Simulation summary

Formula  Symmetry  Case  Theory  Remark  CBM effective mass [m_0]
AlB3N4  Imm2  at 4.5 GPa  GLLB-SC  -  0.68
Al8AsPSb6  Amm2  +5.4% shear strain between [001] and [100]  DFT (r2SCAN)  -  0.23
Ga6AlSb7  Imm2  at 6 gigapascals  DFT (LDA)  doubtful  0.13
LiBSiSe4  I-4  -  DFT (PBEsol)  doubtful  0.63